hydroxylated α-cristobalite SiO₂(101) (single silanols, 4.9 OH/nm²), reaction O-H* + Ta(OEt)5 → O-Ta(OEt)4* + EtOH (first ligand exchange), 1.63 nm² supercell; RPBE//r²SCAN+rVV10 (remark: r2SCAN+rVV10 missed its lab check on barriers); transition-state energy above the adsorbed reactants 0.07 eV; energy of the transition state with respect to the infinitely separated reactants 0.49 eV; activation barrier for the reverse reaction, starting from the adsorbed products 0.56 eV
(2×1)-reconstructed Ge(100) surface with one SH/H pair on every dimer and all SH on the same side of the row, etch step (*Ge)2(*GeH)Ge(SH) + HCl(g) → (*Ge)2(*GeH)GeCl + H2S(g) (HCl replacing SH), at the Ge initially bonded to S at 2.27 Å and to Ge at 2.45, 2.46 and 2.51 Å, breaking its 2.27 Å bond, 1.28 nm² cell; HSE06-D3(BJ)//r²SCAN+rVV10 with a CCSD(T) cluster correction (remark: r2SCAN+rVV10 missed its lab check on barriers); intrinsic activation barrier (referenced to the adsorbed reactants) 0.99 eV; ETS (relative to separated reactants) 0.69 eV; Ea,rev (from adsorbed products) 1.07 eV
β-phase Si₃N₄ (0001) surface functionalized with NH₂ at 6.0 groups/nm² and NH at 6.0 groups/nm², etch step (*N)2SiF2 + PF3(g) → (*N)SiF3 + *N(PF2) (PF3 breaking the Si-N back bond; once the site has reacted with 1 HF; the site also has a dative bond to *NH2), 1.50 nm² surface cell; r²SCAN+rVV10 (remark: this method missed its lab check on barriers; other bonds change too); intrinsic activation barrier (referenced to the adsorbed reactants) 2.20 eV; ETS (relative to separated reactants) 1.76 eV; reverse energy barrier ΔE‡ relative to an intermediate 1.45 eV
silicon (100) surface in the 2×1 reconstruction with one hydrogen atom at each end of every dimer, etch step (*Si)2(*SiH)SnH + H2O2(g) → (*Si)(*SiH)SnH(OH) + *Si(OH) (H2O2 breaking the Sn-Si back bond; Sn in place of the reacting Si atom), 1.18 nm² surface cell; r²SCAN+rVV10 (remark: this method missed its lab check on barriers; a lower path may exist; its electronic state is in doubt; the saddle may be that of another motion); intrinsic activation barrier (referenced to the adsorbed reactants) 0.93 eV; ETS (relative to separated reactants) 0.60 eV; backward activation energy Ea,b 4.46 eV; ΔE‡_overall (maximum of Ej − Ei with state j after state i) 0.93 eV